| Formula | Symmetry | System | Functional | Result |
|---|---|---|---|---|
| orthorhombic Ga3AlN4 | Cmc2_1 | carbon at the nitrogen position (C_{N}) | the study of a defect (r2SCAN+rVV10, against HSE06's band edges) | defect's formation energy in mid-gap, under the growth that favours it 1.92 eV |
| rhombohedral KDyS2 | R-3m | phosphorus at the sulfur position (P_{S}) | the study of a defect (r2SCAN, against HSE06's band edges) | defect's formation energy in mid-gap, under the growth that favours it 1.29 eV |
| rhombohedral K3Ag3Bi2 | R-3m | interstitial hydrogen atom (H_{i}) | the study of a defect (r2SCAN, against HSE06's band edges) | defect's formation energy in mid-gap, under the growth that favours it 1.51 eV |
| orthorhombic Zn2GaS3I | Pnma | phosphorus at the sulfur position (P_{S}) | the study of a defect (r2SCAN, against HSE06's band edges) | defect's formation energy in mid-gap, under the growth that favours it 1.58 eV |
| hexagonal BaTm2O4 | P-6 | interstitial hydrogen atom (H_{i}) | the study of a defect (r2SCAN, against HSE06's band edges) | defect's formation energy in mid-gap, under the growth that favours it 0.34 eV |
| Y3ZnPO3F2 | R-3m | Ca on Y's site | the study of a defect (r2SCAN, against HSE06's band edges) | defect's formation energy in mid-gap, under the growth that favours it -0.27 eV |
| orthorhombic Ga3O4F | Pnnm | interstitial hydrogen atom (H_{i}) | the study of a defect (r2SCAN, against HSE06's band edges) | defect's formation energy in mid-gap, under the growth that favours it -0.16 eV |
| CsPt2Se3 | R-3m | interstitial H | the study of a defect (r2SCAN+rVV10, against HSE06's band edges) | defect's formation energy in mid-gap, under the growth that favours it 1.40 eV; formation energy of interstitial H⁺ at the valence-band top 0.52 eV |
| hexagonal Cd3BeTe4 | P6_3mc | interstitial hydrogen atom (H_{i}) | the study of a defect (r2SCAN+rVV10, against HSE06's band edges) | defect's formation energy in mid-gap, under the growth that favours it 1.79 eV |
| triclinic HgZn2SiS5 | P1 | phosphorus at the sulfur position (P_{S}) | the study of a defect (r2SCAN+rVV10, against HSE06's band edges) | defect's formation energy in mid-gap, under the growth that favours it 0.79 eV |
| hexagonal Be4SeS3 | P6_3mc | phosphorus at the sulfur position (P_{S}) | the study of a defect (r2SCAN, against HSE06's band edges, with one trapped carrier's self-interaction removed) | defect's formation energy in mid-gap, under the growth that favours it 0.40 eV |
| ilmenite-type zinc metagermanate | - | lithium at the zinc position (Li_{Zn}) | the study of a defect (r2SCAN, against HSE06's band edges, with one trapped carrier's self-interaction removed) | defect's formation energy in mid-gap, under the growth that favours it 0.74 eV |
| trigonal Hg3W8S16 | P-3m1 | interstitial hydrogen atom (H_{i}) | the study of a defect (r2SCAN+rVV10, against HSE06's band edges) | defect's formation energy in mid-gap, under the growth that favours it 0.94 eV |
| orthorhombic LuYAl2O6 | Pmc2_1 | interstitial copper atom (Cu_{i}) | the study of a defect (r2SCAN, against HSE06's band edges) | defect's formation energy in mid-gap, under the growth that favours it 6.31 eV; mid-gap cost of interstitial Cu from its element 6.31 eV |
| orthorhombic CuBS2 | Pna2_1 | interstitial hydrogen atom (H_{i}) | the study of a defect (r2SCAN+rVV10, against HSE06's band edges) | defect's formation energy in mid-gap, under the growth that favours it 1.53 eV; formation energy of interstitial H⁺ at the valence-band top 1.07 eV |
| monoclinic CdSnSbP | Cc | silver at the cadmium position (Ag_{Cd}) | the study of a defect (r2SCAN+rVV10, against HSE06's band edges) | defect's formation energy in mid-gap, under the growth that favours it 0.67 eV |
| cubic Ba2PtZrO6 | Fm-3m | potassium at the barium position (K_{Ba}) | the study of a defect (r2SCAN+rVV10, against HSE06's band edges, with one trapped carrier's self-interaction removed) | defect's formation energy in mid-gap, under the growth that favours it -0.44 eV |
| CaYCuHgO4 | P2/m | Ni on Cu's site | the study of a defect (r2SCAN, against HSE06's band edges) | defect's formation energy in mid-gap, under the growth that favours it 1.09 eV |
| AuP5O13 | Pc | interstitial H | the study of a defect (r2SCAN+rVV10, against HSE06's band edges) | defect's formation energy in mid-gap, under the growth that favours it 0.77 eV |
| BeInAl2AsSe4 | P1 | N on Se's site | the study of a defect (r2SCAN+rVV10, against HSE06's band edges, with one trapped carrier's self-interaction removed) | defect's formation energy in mid-gap, under the growth that favours it 1.80 eV |
| monoclinic Ba3In8Al6Si6O35F2 | C2 | aluminum on the silicon site (Al_{Si}) | the study of a defect (r2SCAN, against HSE06's band edges) | defect's formation energy in mid-gap, under the growth that favours it 1.59 eV |
| trigonal Rb3As2Cl9 | P-3m1 | sulfur at the chlorine position (S_{Cl}) | the study of a defect (r2SCAN+rVV10, against HSE06's band edges, with one trapped carrier's self-interaction removed) | defect's formation energy in mid-gap, under the growth that favours it 0.04 eV; peak energy of the acceptor's emission 1.62 eV; defect's classical barrier to capture 1.07 eV |
| monoclinic Ag3Al5S9 | C2 | phosphorus at the sulfur position (P_{S}) | the study of a defect (r2SCAN+rVV10, against HSE06's band edges) | defect's formation energy in mid-gap, under the growth that favours it 1.10 eV |
| tetragonal LiPtRhO4 | P4_122 | nitrogen at the oxygen position (N_{O}) | the study of a defect (r2SCAN, against HSE06's band edges) | defect's formation energy in mid-gap, under the growth that favours it 2.81 eV |
| orthorhombic GaAl3N4 | Pmn2_1 | interstitial chlorine atom (Cl_{i}) | the study of a defect (r2SCAN, against HSE06's band edges) | defect's formation energy in mid-gap, under the growth that favours it 8.29 eV; mid-gap cost of interstitial Cl from its element 6.60 eV |
| monoclinic Ag2Ga2Te3S | C2 | interstitial hydrogen atom (H_{i}) | the study of a defect (r2SCAN+rVV10, against HSE06's band edges) | defect's formation energy in mid-gap, under the growth that favours it 1.65 eV |
| monoclinic Ag2MgSnO4 | C2/c | palladium at the silver position (Pd_{Ag}) | the study of a defect (r2SCAN+rVV10, against HSE06's band edges) | defect's formation energy in mid-gap, under the growth that favours it 1.06 eV |
| orthorhombic CsYCdS3 | Cmcm | phosphorus at the sulfur position (P_{S}) | the study of a defect (r2SCAN+rVV10, against HSE06's band edges) | defect's formation energy in mid-gap, under the growth that favours it 1.36 eV |
| triclinic MoSeCl | P-1 | interstitial hydrogen atom (H_{i}) | the study of a defect (r2SCAN+rVV10, against HSE06's band edges) | defect's formation energy in mid-gap, under the growth that favours it 2.18 eV |
| tetragonal LaZnPO | P4/nmm | interstitial hydrogen atom (H_{i}) | the study of a defect (r2SCAN, against HSE06's band edges) | defect's formation energy in mid-gap, under the growth that favours it 1.36 eV; formation energy of interstitial H⁺ at the valence-band top 0.65 eV |
| tetragonal MgCdZn2Te4 | I-42m | antimony at the tellurium position (Sb_{Te}) | the study of a defect (r2SCAN, against HSE06's band edges, with one trapped carrier's self-interaction removed) | defect's formation energy in mid-gap, under the growth that favours it 0.62 eV |
| monoclinic B5C6N5 | Cm | interstitial hydrogen atom (H_{i}) | the study of a defect (r2SCAN+rVV10, against HSE06's band edges) | defect's formation energy in mid-gap, under the growth that favours it 1.94 eV |